Calculated properties

When NaO3 (space group P21, monoclinic) is calculated with DFT (r2SCAN), the formation energy is -0.51 eV per atom.
We ran DFT (PBEsol) on ordered PtSi1.25Ge0.75 (space group P-43m, cubic) and found that its formation energy is -0.43 eV per atom.
When Al2ZnAgY (space group I4mm, tetragonal) is calculated with r2SCAN+SOC, the formation energy is -0.41 eV per atom.
When Nb3AlCN (space group P-3m1) is calculated with SCAN+rVV10 (remark: doubtful: it includes the strain energy of another functional's geometry), the formation energy is -0.79 eV per atom.
We ran mBEEF on YMgCa2 (space group P4mm, tetragonal) and found that its formation energy is -0.01 eV per atom.
When VTa3C2 (space group Pm, monoclinic) is calculated with SCAN (remark: doubtful: it includes the strain energy of another functional's geometry), the formation energy is -0.58 eV per atom.
When Pt3Pd5Si4 (space group I-42m, tetragonal) is calculated with DFT (PBEsol), the formation energy is -0.72 eV per atom.
When CoGe2I6 (space group C2/m, monoclinic) is calculated with rVV10, the formation energy is -0.59 eV per atom.
When PdPtRhSc (space group Pmmm, orthorhombic) is calculated with mBEEF, the formation energy is -0.90 eV per atom.
We ran TM on ScGaN2 (space group R3m) (remark: doubtful: the cell isn't fully relaxed) and found that its formation energy is -1.01 eV per atom.
When ordered Sr0.5Ca0.5O (space group R-3m, rhombohedral) is calculated with LAK (remark: doubtful: it includes the strain energy of another functional's geometry), the formation energy is -3.11 eV per atom.
When ordered InP0.25As0.25Sb0.5 (space group R3m, rhombohedral) is calculated with PET-OMat-S+D3(BJ) (machine-learned potential), the formation energy is -0.06 eV per atom.
When Y3AlIn2O9 (space group Cc) is calculated with DFT (r2SCAN), the formation energy is -3.10 eV per atom.
We ran hybrid DFT (HSE06) on CdHfN2 (space group I-42d) (remark: doubtful: it includes the strain energy of another functional's geometry) and found that its formation energy is -0.79 eV per atom.
When Ti2Ge (space group P4/nmm, tetragonal) is calculated with vdW-DF2, the formation energy is -0.41 eV per atom.
We ran PET-MAD-S 1.6 (machine-learned potential) on BeCdSSe (space group R3m) and found that its formation energy is -0.76 eV per atom.
We ran WC on PbBaS2 (space group Pm, monoclinic) and found that its formation energy is -1.34 eV per atom.
When CsNbS2 (space group P-6m2) is calculated with MACE-MPA-0+D3(BJ) (machine-learned potential), the formation energy is -1.21 eV per atom.
When AlInSc5N7 (space group R3m, rhombohedral) is calculated with hybrid DFT (HSE06) (remark: doubtful: it includes the strain energy of another functional's geometry), the formation energy is -1.59 eV per atom.
We ran DFT (PBEsol) on ordered CdS0.875Se0.125 (space group P3m1, trigonal) and found that its formation energy is -0.63 eV per atom.
When La3Y3Zn3AlSn2 (space group Imm2) is calculated with MACE-MPA-0 (machine-learned potential), the formation energy is -0.49 eV per atom.
When C2GeSi7 (space group Imm2) is calculated with DFT (PBEsol), the formation energy is 0.29 eV per atom.
We ran r2SCAN+D3(BJ)-ATM on Y2VAsO8 (space group I-4m2) and found that its formation energy is -2.99 eV per atom.
We ran LAK on Al4GaN2P3 (space group I-4m2, tetragonal) (remark: doubtful: it includes the strain energy of another functional's geometry) and found that its formation energy is -0.75 eV per atom.
When LaGaOS2 (space group Pca21) is calculated with DFT (PBEsol), the formation energy is -1.98 eV per atom.
When ScKS2 (space group R-3m, rhombohedral) is calculated with WC, the formation energy is -1.92 eV per atom.
When ordered La2Al2Se0.5S0.5 (space group C2/m, monoclinic) is calculated with TPSS (remark: doubtful: it includes the strain energy of another functional's geometry), the formation energy is -1.12 eV per atom.
We ran DFT (PBEsol) on ordered GaP0.125As0.375Sb0.5 (space group R3m, rhombohedral) and found that its formation energy is -0.19 eV per atom.
When ZnPtLa (space group P-6m2, hexagonal) is calculated with hybrid DFT (HSE06) (remark: doubtful: it includes the strain energy of another functional's geometry), the formation energy is -0.94 eV per atom.
When ZnNaSeH (space group R-3m, rhombohedral) is calculated with rev-vdW-DF2, the formation energy is -0.57 eV per atom.
We ran r2SCAN+D4 on ordered HgS0.75Se0.25 (space group Pmn21, orthorhombic) and found that its formation energy is -0.25 eV per atom.
When Sr2SeI2 (space group P-3m1, trigonal) is calculated with r2SCAN+D3(BJ), the formation energy is -2.27 eV per atom.